compound & symmetry & system & method & remark & result \\
\hline
monoclinic zirconia & - & Ca–Ti defect pair (Ca$_{\mathrm{Zr}}$–Ti$_{\mathrm{Zr}}$), charge state -2 & r2SCAN meta-GGA & - & atoms-in-molecules (AIM) charge of one oxygen atom 0.8 Å from the defect's center -1.18 e; atoms-in-molecules (AIM) charge of one oxygen atom 2.3 Å from the defect's center -1.27 e; atoms-in-molecules (AIM) charge of one oxygen atom 2.4 Å from the defect's center -1.25 e; atoms-in-molecules (AIM) charge of one oxygen atom 2.5 Å from the defect's center -1.35 e; ⟨q$_{Bader}$⟩ over 2 O atoms at 3.0 Å from the defect centre -1.31 e; atoms-in-molecules (AIM) charge of one zirconium atom 3.1 Å from the defect's center 2.65 e \\
ordered Hf$_{0.5}$Zr$_{0.5}$O$_{2}$ & #7 & Sc–H defect pair (Sc$_{\mathrm{Hf}}$–H$_{\mathrm{i}}$), defect with net charge -2 in the polar orthorhombic polymorph, (001) planes occupied alternately by hafnium and zirconium & r2SCAN meta-GGA & - & atoms-in-molecules (AIM) charge of one oxygen atom 1.7 Å from the defect's center -1.34 e; atoms-in-molecules (AIM) charge of one oxygen atom 1.9 Å from the defect's center -1.31 e; atoms-in-molecules (AIM) charge of one oxygen atom 2.2 Å from the defect's center -1.33 e; atoms-in-molecules (AIM) charge of one oxygen atom 2.6 Å from the defect's center -1.31 e; atoms-in-molecules (AIM) charge of one hafnium atom 2.6 Å from the defect's center 2.59 e; atoms-in-molecules (AIM) charge of one zirconium atom 2.6 Å from the defect's center 2.58 e \\
hydroxylated α-quartz SiO$_{2}$(10$\bar{1}$0) with 7.6 vicinal silanol groups per nm² & - & surface O atom (bonded to H and Si, and to Al of the adsorbate; donating an H bond to O; level with the adsorbate-free surface's top heavy atom) beside the adsorbed product of the step O-H* + AlMe3 → O-AlMe2* + CH4, coverage = 0.76/nm2 & r2SCAN on r2SCAN+rVV10 geometries & the product may have lower forms & ground-state q$_{Bader}$(O) -1.57 e; q$_{Bader}$(O) with the core hole (hole charge included) -0.92 e \\
monoclinic hafnium oxide & - & Lu–F defect pair (Lu$_{\mathrm{Hf}}$–F$_{\mathrm{i}}$), charge state -2 & r2SCAN meta-GGA & - & atoms-in-molecules (AIM) charge of one oxygen atom 1.9 Å from the defect's center -1.29 e; atoms-in-molecules (AIM) charge of one oxygen atom 2.0 Å from the defect's center -1.29 e; atoms-in-molecules (AIM) charge of one oxygen atom 2.5 Å from the defect's center -1.38 e; atoms-in-molecules (AIM) charge of one oxygen atom 2.7 Å from the defect's center -1.31 e; atoms-in-molecules (AIM) charge of one hafnium atom 2.8 Å from the defect's center 2.66 e; q$_{Bader}$(O) for one atom 3.0 Å from the defect center (lower of 2 distinct values at this distance) -1.37 e \\
α-alumina & - & C–Zr defect pair (C$_{\mathrm{O}}$–Zr$_{\mathrm{Al}}$), charge +1, atom: O with 3 Al at 1.81 to 2.11 Å and 1 Zr at 1.98 Å, 2.0 Å from the defect & r2SCAN meta-GGA & - & O Bader charge q (ground state) -1.55 e; shift in the QTAIM atomic charge of O from its value in the defect-free crystal 0.12 e \\
clean rutile-TiO$_{2}$(110) slab & - & surface O atom (bonded to H and 2 Ti; level with the adsorbate-free surface's top heavy atom) beside the adsorbed product of the step H2O → OH* + H* (H2O dissociates at a bond to H), coverage = 0.87/nm2 & r2SCAN on r2SCAN+rVV10 geometries & the product may have lower forms & ground-state q$_{Bader}$(O) -1.26 e; q$_{Bader}$(O) with the core hole (hole charge included) -0.78 e \\
fluorinated wurtzite ZnO(10$\bar{1}$0) with 11.9 F per nm² & - & surface O atom (bonded to 2 Zn, and to Al of the adsorbate; 1.5 Å below the adsorbate-free surface's top heavy atom) beside reacted AlMe2Cl (split into C2H6Al (on F, O and Zn) and Cl (on Zn)), coverage = 0.75/nm2 & r2SCAN on r2SCAN+rVV10 geometries & the surface is metastable, as it has a lower form; other products may be lower & ground-state q$_{Bader}$(O) -1.39 e; q$_{Bader}$(O) with the core hole (hole charge included) -0.85 e \\
hexagonal lanthanum oxide & #164 & Si–H defect pair (Si$_{\mathrm{La}}$–H$_{\mathrm{i}}$), charge state 0 & r2SCAN meta-GGA & - & atoms-in-molecules (AIM) charge of one oxygen atom 3.5 Å from the defect's center -1.43 e; ⟨q$_{Bader}$⟩ over 2 O atoms at 3.6 Å from the defect centre -1.40 e; ⟨q$_{Bader}$⟩ over 2 O atoms at 4.2 Å from the defect centre -1.36 e; atoms-in-molecules (AIM) charge of one lanthanum atom 4.8 Å from the defect's center 2.08 e; atoms-in-molecules (AIM) charge of one oxygen atom 4.9 Å from the defect's center -1.36 e; atoms-in-molecules (AIM) charge of one oxygen atom 5.5 Å from the defect's center -1.40 e \\
bare Si0.5Ge0.5(100), with buckled dimers (p(2×2)) & - & O atom (in O3Ru; bonded to Ru, and to Si and Ge of the surface; one of 2 alike) of reacted RuO4 (split into ORu (on Ge and Si), 2 × O (on Ge and Si) and O (on Si)), coverage 0.82 per nm² & r2SCAN on r2SCAN+rVV10 geometries & one random arrangement of the alloy; other products may be lower & ground-state q$_{Bader}$(O) -1.42 e; q$_{Bader}$(O) with the core hole (hole charge included) -0.90 e; adsorbate's uptake of Bader electrons in response to core ionisation (overstates the charge transfer) 0.57; highest minus lowest initial-state O 1s core-level shift (CLS) among like atoms 0.28 eV \\
clean MgO(100) & - & surface O atom (bonded to 4 Mg, and to N of the adsorbate; 0.6 Å above the adsorbate-free surface's top heavy atom) beside reacted NF3 (split into FN (on Mg and O) and 2 × F (on Mg)), coverage = 0.71/nm2 & r2SCAN on r2SCAN+rVV10 geometries & other products may be lower & ground-state q$_{Bader}$(O) -0.84 e \\
tetragonal SrTiO3 & I4/mcm & Al on Ti's site next to F on O's site, charge 0, on the O site with 2 Ti at 1.96 Å and 4 Sr at 2.76 Å, atom: O with 1 Al at 1.91 Å, 1 Ti at 1.92 Å and 4 Sr at 2.72 to 2.82 Å, 1.9 Å from the defect & r2SCAN meta-GGA & - & O Bader charge q (ground state) -1.42 e; shift in the QTAIM atomic charge of O from its value in the defect-free crystal -0.11 e \\
β-gallium oxide & - & K substituting for Ga (K$_{\mathrm{Ga}}$), charge -2, on the Ga site with 6 O at 1.94 to 2.07 Å, atom: O with 2 Ga at 1.76 Å and 1 K at 2.29 Å, 2.3 Å from the defect & r2SCAN meta-GGA & - & O Bader charge q (ground state) -1.31 e; shift in the QTAIM atomic charge of O from its value in the defect-free crystal -0.01 e \\
amorphous Si$_{3}$N$_{4}$ with NH$_{2}$ and NH surface densities of 4.3 and 4.3 nm⁻², respectively & - & O atom (in C11H20O2; bonded to H and C; donating an H bond to O) of reacted 2,2,6,6-tetramethyl-3,5-heptanedione (enol) (inserted into a surface Si-N bond), coverage = 0.43/nm2 & r2SCAN on r2SCAN+rVV10 geometries & one small patch, and a learned potential made the glass; the surface is metastable, as it has a lower form; other products may be lower & ground-state q$_{Bader}$(O) -1.25 e; q$_{Bader}$(O) with the core hole (hole charge included) -0.74 e; adsorbate's uptake of Bader electrons in response to core ionisation (overstates the charge transfer) 0.16 \\
clean GaN(10$\bar{1}$0) & - & O atom (bonded to C, and to Ga of the surface) of intact adsorbed HCOOH, coverage = 1.01/nm2 & r2SCAN on r2SCAN+rVV10 geometries & at best metastable, as a reacted form is lower & ground-state q$_{Bader}$(O) -1.19 e; q$_{Bader}$(O) with the core hole (hole charge included) -0.69 e; adsorbate's uptake of Bader electrons in response to core ionisation (overstates the charge transfer) 0.40 \\
an extra O atom in amorphous Ti38B25N37 & - & in one cell, at the most stable site, with nearby atoms Ti 1.91, Ti 1.94, Ti 2.05, Ti 2.07 Å away & r2SCAN meta-GGA & a learned potential made the glass & QTAIM charge on O -1.29 e; approximate partial volume of O 4.5 Å³; largest shift in a host atom's position (one titanium atom) 0.14 angstrom \\
zircon-type hafnium silicate & - & F–Ti defect pair (F$_{\mathrm{O}}$–Ti$_{\mathrm{Hf}}$), charge state +1 & r2SCAN meta-GGA & - & ⟨q$_{Bader}$⟩ over 2 O atoms at 3.4 Å from the defect centre -1.48 e; ⟨q$_{Bader}$⟩ over 2 O atoms at 3.8 Å from the defect centre -1.48 e; atoms-in-molecules (AIM) charge of one silicon atom 4.0 Å from the defect's center 3.19 e; atoms-in-molecules (AIM) charge of one oxygen atom 4.9 Å from the defect's center -1.46 e \\
clean Pt(111) surface & - & O atom (bonded to Mo, and to Pt of the surface) of intact adsorbed MoO2Cl2, coverage = 0.94/nm2 & r2SCAN on r2SCAN+rVV10 geometries & partly dissociated, with a bond stretched by over 18% & ground-state q$_{Bader}$(O) -0.82 e; q$_{Bader}$(O) with the core hole (hole charge included) -0.61 e; adsorbate's uptake of Bader electrons in response to core ionisation (overstates the charge transfer) 0.83 \\